Calculated properties

ZrMn2P2 (I4/mmm), (100) surface, 3.8 Å film by PBEsol → work function Φ 4.68 eV
La3ZnN (R-3c), B substituting for N, 1 in 6 by HSE06 (remark: doubtful: it includes the strain energy of another functional's geometry) → energy of substitution 4.05 eV
Mg6O8Ti (Fm-3m), point defect Ti_i^{0}, 30-atom cell by PBEsol → net spin magnetic moment per cell 2 μB, largest local magnetic moment (spin contribution) 0.701 μB
InSbSn (P3m1) by rMS-RPBEl → near-Fermi-level density of states (DOS, window half-width ≈ 0.2 eV) 0.399 states/eV per atom, Fermi-surface average of vF 8.678 10⁵ m/s